Calculations on Ag2BeSnS4 in I-42m with r2SCAN yield an energy of formation of -0.51 eV/atom.